Computed values

LiICl (P1) was studied in DFT (PBEsol), where its lowest zone-center optical phonon frequency (negative if imaginary) equals 14.66 1/cm, its ε$_{∞}$ (isotropic average) equals 3.549 and its n$_{avg}$ (long-wavelength limit, mean over directions) equals 1.884.